Computed values

With r²SCAN, we obtain for Na₂Ba(SeO₃)₂ in P1̄ a calculated E_gap of 4.76 eV. With r²SCAN, we obtain for Ni3CuGa2 in P-3m1 a calculated E_gap of 0.00 eV.